First-principles data

Compound & Space group & Case & Functional & Remark & ΔE_f [eV] \\
\hline
HfZrPtSe6 & P3m1 & neutral Pt-on-Se antisite (site 5 of 6), 36-atom cell, from the pure elements & r2SCAN+rVV10 & - & 1.92 \\
GaAl7N8 & Fmm2 & neutral Al vacancy (site 3 of 4), 48-atom cell, from the pure elements & MACE-MPA-0 (machine-learned potential) & - & 6.78 \\
Ti2Pt9Ge & P4/mmm & neutral O interstitial, 24-atom cell, from the pure elements & DFT-r2SCAN & - & 4.31 \\
PtCuCaGe2 & #119 & neutral point defect Pt_{Ge}, 25-atom cell, from the pure elements & PET-OMat-S (machine-learned potential) & - & 0.03 \\
AlCuCo & #11 & neutral point defect Va_{Co}, 24-atom cell, from the pure elements & AM05 & doubtful: it includes the strain energy of another functional's geometry & 1.23 \\
Ta3W2N5 & Amm2 & neutral N vacancy (site 3 of 5), 50-atom cell, from the pure elements & r2SCAN+SOC & doubtful: it includes the strain energy of another functional's geometry & 2.73 \\
Zn2La13 & #2 & neutral point defect Va_{Zn}, 30-atom cell, La-rich & DFT-PBEsol & - & 0.68 \\
Al2CuY & #12 & neutral point defect O_{i}, 36-atom cell, from the pure elements & DFT-r2SCAN & - & -3.78 \\
Sr3Zn8Ga3 & P-1 & neutral Sr vacancy (next to 4 Ga and 12 Zn), 28-atom cell, from the pure elements & DFT-PBEsol & - & 2.21 \\
SnPb5S2Te4 & #6 & neutral point defect S_{Te} (site 1 of 4), 24-atom cell, from the pure elements & r2SCAN+rVV10 & - & -0.34 \\
NbMoCN & P-6m2 & neutral Nb-on-Mo antisite, 32-atom cell, from the pure elements & r2SCAN+SOC & doubtful: it includes the strain energy of another functional's geometry & -0.91 \\
Nb5Ru & P4/mmm & neutral Nb vacancy (site 1 of 3), 24-atom cell, Nb-rich & vdW-DF3-opt2 & - & 3.28 \\
Ni9CeSi2 & #141 & neutral point defect Va_{Ni} (12-fold site), 24-atom cell, from the pure elements & DFT-PBEsol & - & 1.91 \\
Pd7MgTe2 & #139 & neutral point defect Va_{Pd} (8-fold site), 30-atom cell, from the pure elements & DFT-PBEsol & - & 0.46 \\
CdSn6ZnO8 & Pm & neutral O vacancy (site 6 of 8), 32-atom cell, from the pure elements & DFT-r2SCAN & doubtful: it includes the strain energy of another functional's geometry & 3.01 \\
Hf5Te8 & C2/m & neutral B interstitial, 26-atom cell, Hf-rich & DFT-HSE06 & doubtful: it includes the strain energy of another functional's geometry & 2.21 \\
Sr5BiAs2 & I4/mcm & neutral As vacancy, 32-atom cell, from the pure elements & DFT-PBEsol & - & 3.35 \\
Ga2BaGe2 & #63 & neutral point defect Va_{Ba}, 30-atom cell, from the pure elements & MACE-MPA-0 (machine-learned potential) & - & 2.52 \\
TiNiGe & P31m & neutral Ge vacancy (next to 6 Ni and 3 Ti), 27-atom cell, from the pure elements & AM05 & doubtful: it includes the strain energy of another functional's geometry & 2.69 \\
Ga4In3AsSb6 & #8 & neutral point defect Va_{Ga} (site 3 of 4), 42-atom cell, from the pure elements & SevenNet-0 (machine-learned potential) & - & 1.33 \\
Sr3Pd4Sb4 & Immm & neutral Pd vacancy (3-fold site), 33-atom cell, from the pure elements & MACE-MPA-0 (machine-learned potential) & - & 1.11 \\
ordered Sn0.1Ge0.3Si0.6 & #44 & neutral point defect Va_{Si} (site 6 of 6), 30-atom cell, from the pure elements & DFT-HSE06 & doubtful: it includes the strain energy of another functional's geometry & 1.44 \\
HgSe & Pnma & neutral Hg interstitial, 32-atom cell, Hg-rich & DFT (LDA) & doubtful: it includes the strain energy of another functional's geometry & 0.82 \\
Ga2Ba3 & #127 & neutral point defect H_{i}, 40-atom cell, Ba-rich & PET-OMat-S (machine-learned potential) & - & -0.73 \\